the reaction Ru(chd)(CO)3* → Ru(cyclo[CH2CHCHCHCHCH])(CO)3* + H* on Ru(10-15) precovered with 5.9 NH per nm², 1.69 nm² cell, chd: 1,3-cyclohexadiene / r2SCAN+rVV10//rev-vdW-DF2 (remark: the same calculation in rev-vdW-DF2 missed its lab check on clean surfaces' barriers; the layer rearranges into a higher form than its reference, and a lower one may exist; the search may have missed a lower arrangement of the layer; DFT didn't follow the whole path) / apparent activation barrier, referenced to the gas-phase reactant -1.80 eV
MoBr4* → MoBr3* + Br* on Mo(110) precovered with 10.7 O/nm², supercell area of 1.12 nm² / optB88-vdW//rev-vdW-DF2 (remark: the same calculation in rev-vdW-DF2 missed its lab check on clean surfaces' barriers; the layer has a lower arrangement that the search missed; the layer rearranges into a higher form than its reference, and a lower one may exist) / apparent activation barrier, referenced to the gas-phase reactant -2.87 eV
reaction Rh(MeCp)(chd)* → Rh(MeCp)* + chd* on Rh(111) precovered with 1.3 (MeCp) per nm², 1.57 nm² cell, chd: 1,3-cyclohexadiene / RPBE//rev-vdW-DF2 (remark: the barrier may be too high, as the path starts above the reactants' lowest state; the saddle is mainly another motion than the bond's breaking) / apparent activation barrier, referenced to the gas-phase reactant 2.51 eV
reaction chd* → cyclo[CH2CHCHCHCHCH]* + H* on Ir(111) precovered with 1.9 hfac per nm², 1.61 nm² cell, chd: 1,3-cyclohexadiene, hfac: hexafluoroacetylacetonate / RPBE//rev-vdW-DF2 (remark: any barrier to entering the layer is left out) / apparent activation barrier, referenced to the gas-phase reactant 0.55 eV